AtBiSe (P3m1, #156) was studied in r2SCAN shifted to the HSE06 gap with spin–orbit coupling, where its theoretical onset–gap separation (E_onset − E_gap) equals 0.06 eV, its direct absorption onset at α = 10 μm⁻¹ equals 0.68 eV, its linear absorption coefficient (direct transitions, 589 nm) equals 36 per μm and its limiting efficiency of a 0.5-micrometre-thick solar cell based on the direct absorption spectrum equals 11.3 %.

YScZn (Pnma) was studied in DFT (r2SCAN), where its imaginary part of the interband dielectric function at 3 eV equals 13 and its imaginary part of the interband dielectric function at 5 eV equals 5.3.

Within DFT (r2SCAN), Ti4AgGaC2 (titanium silver gallium carbide) (P6_3/mmc, #194) is found to have a mass density of 5.88 g/cm^3.

NiSO4 (nickel(II) sulfate) (Pnma, #62) was studied in r2SCAN+U, where its Néel temperature equals 21 K, its magnetic transition temperature (MFA) equals 27 K, its Weiss temperature equals -30 K, its magnon bandwidth equals 7.5 meV, its max. magnon speed equals 4.3 km/s and its magnon velocity (minimum) equals 3.4 km/s. Experimentally, NiSO4 (Cmcm) has a Curie-Weiss temperature of -79 K (Curie-Weiss fit to paramagnetic susceptibility). Experimentally, NiSO4 (CrVO4 type, Cmcm) has a Néel temperature of 37 K.